Computed values

With PBEsol+DMFT, we obtain for neutral antisite vanadium on the niobium sublattice (site 1 of 2) in Nb₂WVS₈ (Pmm2) (24-atom supercell) a largest lasting moment of a d shell in the paramagnet of 0.909 μB and a largest instantaneous moment of a d shell of 1.955 μB.